Simulation summary

rupture of the silicon–carbon bond of the low-k organosilicate model compound Si(OH)₃-CH₃ by HF in an aqueous medium, no extra explicit waters, [etchant] = 1 mol/L, by an associative mechanism / B3LYP-D4/C-PCM (remark: this method missed its lab check) / Gibbs energy rise at 25 °C (between the two points that set ωB97M-V's barrier): 181.4 kJ/mol
CH₃-for-Te substitution in a suspended 2H-MoTe₂ monolayer / rev-vdW-DF2 (remark: the same atoms are lower as another defect; such values missed their lab check) / transition level above valence band (-1/-2): 1.69 eV / transition level below conduction band (-1/-2): -0.58 eV / transition level relative to the vacuum level (-1/-2): -3.39 eV
Sn_Zn point defect close to the interface of amorphous Al₂O₃ on amorphous InGaZn₄O₇, interface 2, depth 2.7 Å into a-InGaZn₄O₇, 4 oxygen neighbors / HSE (remark: one site in one model; one charge is only metastable; the glass itself may hold the carrier; this method missed its lab check; includes rebonding) / vertical level above valence band of amorphous InGaZn4O7 (charge +1 to +2): 0.45 eV / relaxation energy after the vertical transition (charge +1 to +2): 2.69 eV / mass-weighted displacement ΔQ between the charge states (+2/+1): 19.3 amu^½ Å
GaAs [F4̄3m, #216], ordered alloy with phosphorus at a site fraction x = 1/8 on the arsenic sublattice, F4̄3m Ga₈As₇P cell, zero net charge, (111)[112̄] shear deformation with all other strains free to relax / RPBE / true shear stress (at 1.4% shear strain): 0.47 GPa / true shear stress (at 3.5% shear strain): 1.12 GPa / true shear stress (at 7% shear strain): 2.12 GPa / true shear stress (at 10.5% shear strain): 2.98 GPa / true shear stress (at 14% shear strain): 3.71 GPa / true shear stress (at 17.5% shear strain): 4.31 GPa
HfZrO4 [Pc], C on O's site next to Sr on Hf's site, polar orthorhombic phase, Hf and Zr in alternate (001) planes, charge +1, spin 1/2, on the O site with 2 Hf and 2 Zr at a mean 2.19 Å, about C1 symmetry, nucleus: Zr with 6 O at 2.03 to 2.31 Å and 1 C at 2.28 Å, 2.28 Å from the atom with the most spin / PBEsol on HSE06 geometries (remark: this charge is never the stable one; the isotropic part lacks core polarization) / axial ⁹¹Zr hyperfine coupling b (A∥ = a + 2b): -11.9 MHz
Rh_i in amorphous Zn₂SiO₄, charge state +3, ground-state site in each structural model, averaged over models / r²SCAN (remark: a learned potential made the glass) / Bader charge of Rh: 1.39 e / net spin moment: 0.0 μB
ordered Ga₀.₈₇₅Al₀.₁₂₅As [F4̄3m, #216], Mn_{Al}, atomically ordered alloy / HSE (remark: a further charge may be stable; this method missed its lab check) / highest stable charge: 0.00 e / lowest stable charge: -1 e
TaC [Fm3̄m, #225], shear plane (111), shear direction [112̄], remaining stresses zero / r²SCAN / shear modulus (at small strain): 268 GPa
H scission step AlH₂(N(CH₃)₂)* → AlH(N(CH₃)₂)* + H* on the Al termination of NiAl(100) / RPBE//rev-vdW-DF2 (remark: this method puts whole depositions too far uphill) / reaction energy (each species adsorbed separately): 0.03 eV
α-cristobalite SiO2(101) with 4.9 single silanols per nm², band of the O-H stretch of weakly hydrogen-bonded OH bonded to Hf and Si (one mode per cell) at the reacting site after the step O-HfCl3* + H2Se → O-HfCl2(SeH)* + HCl (earlier: HfCl4 binds at O-H and loses Cl as HCl), 1.6 nm² cell / rev-vdW-DF2 (remark: not checked against measurements; the product may have lower forms) / infrared intensity (per cell, field normal to the surface): 0.9 km/mol
a free-standing (100) film of 6 cation layers cut from polar orthorhombic (Pca21) Hf0.5Zr0.5O2, polar axis c, Hf and Zr in alternate planes, 1×2 cell, bare, doped with 2 Nd for Hf and 1 O vacancy per 51 Å² cell, dopants in the second cation layer at the face with the lower vacuum level before doping / PBEsol on r2SCAN+rVV10 geometries (remark: not checked against measurements; the doped film is only metastable) / solution energy (taking up hexagonal Nd2O3 and giving off monoclinic HfO2): 0.582 eV per Nd / change on doping in the vacuum-level step (face with the higher vacuum level before doping minus face with the lower vacuum level before doping): 0.78 eV
bare Au(111) substrate, ordered monolayer of the thiol C6H5F9S (R-SH → RS* + ½ H2, R = 1H,1H,2H,2H-perfluorohexyl) / optB88-vdW on rev-vdW-DF2 geometries (remark: not checked against measurements; without the metal adatoms that real thiolates bind; without the herringbone reconstruction; a small difference, which magnifies errors) / reaction energy per added molecule (on going from 2.29 to 2.75 per nm², negative if favourable): -1.0 eV / reaction energy per added molecule (on going from 2.75 to 3.43 per nm², negative if favourable): -1.3 eV
N_O point defect close to the interface of amorphous Al₂O₃ on amorphous InGa₃Zn₂O₈, at a depth of 1.2 Å in amorphous Al₂O₃ from interface 1, with 2 Al and 1 Ga nearest neighbors / HISS (remark: one site in one model; a metastable level in HSE06; includes a wider rearrangement of the stack; not converged with the cell's size; the same calculation in HSE06 missed its lab check) / transition level above valence band of amorphous InGa3Zn2O8 (+3/+2): 1.75 eV
reaction chd* → cyclo[CH2CHCHCHCHCH]* + H* on Ir(111) precovered with 1.9 (Cp) per nm², 1.61 nm² cell, chd: 1,3-cyclohexadiene / harmonic transition-state theory on rev-vdW-DF2 (remark: this method missed its lab check on clean surfaces' barriers; the layer has a lower arrangement that the search missed; may be too fast, as any rise to the separated fragments isn't counted) / log10 of the forward rate constant in s⁻¹ (200 °C): 7.5 / log10 of the forward rate constant in s⁻¹ (300 °C): 8.5 / log10 of the forward rate constant in s⁻¹ (400 °C): 9.2
indium gallium oxide (amorphous, 1 In per 1 Ga), O atom (bonded to 2 In and 1 Ga; 3.64 Å from the defect) at interstitial H (charge +1; as a hydroxyl; nearest metals Ga at 2.4 Å, Ga at 2.5 Å, In at 2.6 Å, In at 2.6 Å and In at 2.7 Å) / r²SCAN (remark: not checked against measurements; a learned potential made the glass; without the cell's charged background, about 0.2 eV higher per unit of positive charge; with the core hole its sign may differ) / initial-state O 1s binding-energy shift (relative to its element's mean in the defect-free film): -0.26 eV / initial-state O 1s binding-energy shift (relative to the same atom without the defect): 0.04 eV
a-InGaZnO (In:Ga:Zn = 3:2:1), Zn atom (bonded to 4 O; 3.92 Å from the defect) at interstitial H (charge -1; as a hydroxyl; nearest metals Ga at 2.5 Å, In at 2.6 Å, Zn at 2.6 Å, Zn at 3.0 Å and In at 3.1 Å) / r²SCAN (remark: not checked against measurements; a learned potential made the glass; it may ionize in a larger cell; metals trap two of the electrons, and in HSE06 such forms are almost never as stable as charge +1; includes a lasting rearrangement of the glass; without the cell's charged background, about 0.2 eV higher per unit of positive charge; with the core hole its sign may differ) / initial-state Zn 1s binding-energy shift (relative to its element's mean in the defect-free film): -0.09 eV / initial-state Zn 1s binding-energy shift (relative to the same atom without the defect): 0.08 eV
monoclinic ZrO₂ [P2₁/c, #14], Sc_{Zr}–Ti_{Zr}, charge 0, spin 1/2, about C1 symmetry, nucleus: O with 2 Zr at 2.18 to 2.26 Å and 1 Sc at 2.19 Å, with the most spin / r2SCAN on HSE06 geometries (remark: a lower, rearranged state exists; in a test radical the isotropic part was over 25% off the all-electron value) / isotropic ¹⁷O hyperfine coupling a: -82.9 MHz / axial ¹⁷O hyperfine coupling b (A∥ = a + 2b): -106 MHz
pristine (0001) face of beta-Si₃N₄, band of the Si-C stretch of CH3 bonded to two Si (one mode per cell) at the reacting site after the step SiMe3(NMe2) → SiMe3* + NMe2*, 1.5 nm² supercell / r2SCAN+rVV10 (remark: such values missed their lab check in r2SCAN+rVV10; the product may have lower forms; less sure, as it couples to atoms that were held) / harmonic wavenumber: 628 cm-1
Ga on Hf's site near the interface of amorphous HfO2 on amorphous InGaZn4O7, 2.1 Å into the amorphous HfO2 from interface 2, at a site bonded to 8 O / TASK (remark: one site in one model; the glass itself may hold the carrier; involves a charge at which the stack's own anions bond to each other; the same calculation in HSE06 missed its lab check) / transition level above valence band of amorphous InGaZn4O7 (+2/+1): 0.20 eV / transition level above valence band of amorphous InGaZn4O7 (+1/-1): 0.96 eV
F-containing O vacancy near the interface of Al₂O₃ on an As-terminated In₀.₅Ga₀.₅As(001) surface, located 2.8 Å into the amorphous Al₂O₃ film from interface 1, the upper As-terminated (001) In₀.₅Ga₀.₅As surface / HSE (remark: one site in one model) / net spin moment (charge state +1): 0.00 μB / length of the F atom's shortest bond, to Al (charge state +1): 1.886 Å / intrinsic atomic orbital (IAO) charge of the F atom (charge state +1): -0.47 e
reactant adduct in the vapor-phase protolysis step Ta(CH₃)₃Cl₂ + CH₃OH → Ta(CH₃O)(CH₃)₃Cl + HCl, singlet state / ωB97X-D3(BJ) / Ta-Cl distance (bond that the reaction breaks): 2.35 Å / Ta-Cl Mayer bond order (bond that the reaction breaks): 1.08 / H-O distance (bond that the reaction breaks): 0.96 Å / H-O Mayer bond order (bond that the reaction breaks): 0.94 / Ta-O distance (bond that the reaction forms): 2.47 Å / Ta-O Mayer bond order (bond that the reaction forms): 0.23
AlN, Si_{Al}–Ti_{Al}, charge -1, C1 symmetry, local vibrational mode: the only one, mainly a stretch of N-Si / PBEsol at r2SCAN's lattice / harmonic wavenumber: 937 cm-1
GeO2 on Ge(001), O atom (bonded to 2 Ge at 1.76 Å with an angle of 125°; 4.2 Å from the defect's centre; 5.0 Å into the amorphous GeO2 from the interface) at a Ge dangling bond (backed by three O) (charge -1; 3.4 Å into the amorphous GeO2 from the interface) in a stack / PBEsol ΔSCF on HSE06 geometries (remark: atoms' shifts narrowly missed their lab check; one small model of the interface) / core-level O 1s binding-energy shift (relative to the mean line inside the amorphous GeO2 without the defect): -0.42 eV / initial-state part of the O 1s shift (relative to the mean line inside the amorphous GeO2 without the defect): -0.27 eV / final-state (screening) part of the O 1s shift (relative to the mean line inside the amorphous GeO2 without the defect): -0.15 eV
Ge(100)-(2×1), with one H on each dimer atom, etch step F2(g) → 2 F (together on a further Ge), with the surface's Ge-Ge parted (the first reaction of F2 near the Ge-Ge dimer bond of (*Ge)2(*GeH)GeF), 1.28 nm² cell / r2SCAN+rVV10 (remark: its k-points omit Γ, so the gap may be too wide) / highest occupied level of the slab (before the step, relative to vacuum): -5.22 eV / lowest unoccupied level of the slab (before the step, relative to vacuum): -3.83 eV
the gas-phase protolysis SiCl2I2 + HI → SiClI3 + HCl / ωB97X-D3(BJ) / Si-I distance (new bond in the first product): 2.40 Å / Si-I Mayer bond order (new bond in the first product): 1.23 / Hirshfeld charge on the Si in the first product: 0.20 e / H-Cl distance (new bond in the second product): 1.28 Å / H-Cl Mayer bond order (new bond in the second product): 0.99
polar tetragonal (P4mm) BaTiO₃(001) slab between the (001) faces of two short-circuited aluminum electrodes, 16 cation planes thick, ending in TiO2 below and BaO above, fcc Al strained to fit the film, started as one domain, polarized toward the top interface, polarity named as it started / LDA on r2SCAN+rVV10 geometries (remark: the same calculation in HSE06 missed its lab check; the film split into two opposed domains, so its polarization and field are only means; an electrode reconstructed; carriers spilled into the film in r2SCAN+rVV10, so barriers and fields reflect a pinned band edge, not the interface; rough, as the potential in the film isn't linear) / electron barrier (interface that the polarization points away from): -0.22 eV / electron barrier (interface that the polarization points toward): -0.61 eV / hole barrier (interface that the polarization points away from): 1.93 eV / hole barrier (interface that the polarization points toward): 2.31 eV
bilayer of α-In2Se3-type Al2Te3 (fourfold side up) on α-In2Se3-type Al2Te3 (fourfold side down) midway between AbBcA BaCcB and AbBcA CbAaC stacking, site letters run upward through the stack, cations lowercase and anions uppercase / LDA (remark: not checked against measurements) / energy relative to AbBcA BaCcB stacking: 22.61 meV per unit cell / interlayer spacing between the facing atomic planes: 3.405 Å
gaseous titanium tetrafluoride (TiF4), F atom (bonded to Ti; one of 4 alike), isolated-molecule calculation / all-electron r2SCAN ΔSCF on r2SCAN+rVV10 geometries / core-level F 1s binding-energy shift (relative to F bonded to H in gaseous HF): -1.46 eV
a shorted capacitor of wurtzite Al0.67Sc0.33N (0001) between Pt(111) electrodes, 8 cation planes thick, ordered alloy with zigzag chains of the rarer cation, fcc Pt strained to fit the film, abrupt single-domain model, with Ru in place of the metal of the electrode's first plane at its top interface / RPBE on r2SCAN+rVV10 geometries (remark: not checked against measurements; an electrode reconstructed) / difference between the polarities in the two interfaces' mean electron barrier (polarized up minus down): -0.10 eV / energy difference between the polarities (polarized up minus down): 1.36 J/m²
ZrB₂ [P6/mmm, #191], Fᵢ, lowest-energy site, F coordinated by 3 Zr and 8 B / r²SCAN (remark: rough, from a coarse k-mesh) / relaxation volume: 12.2 Å³
bare Re(0001), ordered monolayer of the amine C6H7N (R-NH2 → RNH2*, R = phenyl), 3.81 molecules per nm², 2 per cell / BEEF-vdW on rev-vdW-DF2 geometries (remark: not checked against measurements; not every molecule is bonded to the surface; a ring has leant over, and binds through its carbons) / reaction energy per molecule (from the uncoated surface and the gas, negative if favourable): -0.64 eV
indium gallium oxide (amorphous, 1 In per 2 Ga), Ga atom (bonded to 4 O; 2.77 Å from the defect) at interstitial H (charge +1; as a hydroxyl; nearest metals Ga at 2.5 Å, Ga at 2.6 Å, Ga at 2.8 Å, Ga at 2.9 Å and In at 3.1 Å) / LAK on r2SCAN geometries (remark: such values missed their lab check; a learned potential made the glass; includes a lasting rearrangement of the glass; the sign means little, as η is near 1) / quadrupole coupling C_Q of ⁷¹Ga: 17.8 MHz